{"formula": "RuSi2", "sg": "Fm-3m", "case": "constrained to the NiSi2 lattice", "xc": "GGA-PBEsol", "lowest optical phonon at the zone centre (negative if imaginary) [cm⁻¹]": 360.6}
{"formula": "Na2LiScF6", "sg": "Fm-3m", "xc": "PET-MAD-S 1.6 (machine-learned potential)", "lowest optical phonon at the zone centre (negative if imaginary) [cm⁻¹]": -132.9}
{"formula": "Cs2SiF6", "sg": "Fm-3m", "xc": "r²SCAN+D3(BJ)", "lowest optical phonon at the zone centre (negative if imaginary) [cm⁻¹]": 69.16, "mean electronic relative permittivity": 1.988, "long-wavelength refractive index (mean over directions)": 1.410, "birefringence (extraordinary less ordinary index)": 0.000, "experiment": "refractive index = 1.391 (cubic, at 589 nm)"}
{"formula": "fluorite magnesium fluoride", "sg": "Fm-3m", "xc": "r²SCAN+D3(BJ)", "remark": "doubtful", "lowest optical phonon at the zone centre (negative if imaginary) [cm⁻¹]": 282.2}
{"formula": "GeSb2S2Te2", "sg": "I-4m2", "xc": "PET-MAD-S 1.6 (machine-learned potential)", "lowest optical phonon at the zone centre (negative if imaginary) [cm⁻¹]": -163.6}
{"formula": "indium(III) arsenide", "case": "(111) plane strained biaxially by +2.4%, remaining dimensions unchanged", "xc": "GGA-PBEsol", "lowest optical phonon at the zone centre (negative if imaginary) [cm⁻¹]": 194.7}
{"formula": "Sc2InN3", "sg": "Immm", "case": "(001)-plane biaxial strain: +2.4%", "xc": "GGA-PBEsol", "lowest optical phonon at the zone centre (negative if imaginary) [cm⁻¹]": 130.3, "mean electronic relative permittivity": 9.727, "long-wavelength refractive index (mean over directions)": 3.119}
{"formula": "TiCuAl", "sg": "P3m1", "xc": "GGA-PBE", "lowest optical phonon at the zone centre (negative if imaginary) [cm⁻¹]": 82.68}
{"formula": "NiFeO3", "sg": "R32", "xc": "PET-OMat-S (machine-learned potential)", "lowest optical phonon at the zone centre (negative if imaginary) [cm⁻¹]": 137.5}
{"formula": "SnGe3", "sg": "P-3m1", "case": "(0001)-plane biaxial strain: +3%", "xc": "GGA-PBEsol", "lowest optical phonon at the zone centre (negative if imaginary) [cm⁻¹]": 36.28}
{"formula": "boron arsenide", "sg": "P63/mmc", "case": "(0001)-plane biaxial strain: -0.5%", "xc": "GFN1-xTB (tight binding)", "lowest optical phonon at the zone centre (negative if imaginary) [cm⁻¹]": -215.5}
{"formula": "magnesium silicon arsenide", "sg": "Pna21", "xc": "PET-MAD-S 1.6 (machine-learned potential)", "lowest optical phonon at the zone centre (negative if imaginary) [cm⁻¹]": 65.68}
{"formula": "Pb2SnTiO6", "sg": "P4mm", "xc": "GGA-PBEsol", "lowest optical phonon at the zone centre (negative if imaginary) [cm⁻¹]": 28.66, "mean electronic relative permittivity": 6.416, "long-wavelength refractive index (mean over directions)": 2.533, "birefringence (extraordinary less ordinary index)": -0.085}
{"formula": "Co2Cl3Br3", "case": "sheet", "xc": "LDA", "lowest optical phonon at the zone centre (negative if imaginary) [cm⁻¹]": 91.32}
{"formula": "SrFeCO2", "sg": "P4/mmm", "xc": "CHGNet 0.3.0 (machine-learned potential)", "lowest optical phonon at the zone centre (negative if imaginary) [cm⁻¹]": -730.3}
{"formula": "hcp scandium", "sg": "P63/mmc", "case": "(10-10)-plane biaxial strain: +0.75%", "xc": "MACE-MPA-0 (machine-learned potential)", "lowest optical phonon at the zone centre (negative if imaginary) [cm⁻¹]": 133.7}